Calculated properties

We ran r2SCAN on Ca₄PdAu₃ in I4/mmm and found that its colour parameter L* is 80, its CIE a* is 1, its color parameter b* is 5 and its CIELAB chroma is 5.
We ran r2SCAN on Ba₂Sr₃InAl₅ in P6̄m2 and found that its colour parameter L* is 76, its CIE a* is -2, its color parameter b* is 2 and its CIELAB chroma is 2.